Simulation summary

Task: estimate the HSE06 on r²SCAN geometries result for a Zn atom (bonded to 4 O at 1.88 to 2.19 Å) in amorphous InGaZnO<sub>4</sub> cooled from the melt at 270 K/ps (melt-quench model no. 3, without defects) (remark: such values missed their lab check; a learned potential made the glass).
Answer: quadrupole coupling C_Q of ⁶⁷Zn -23.9 MHz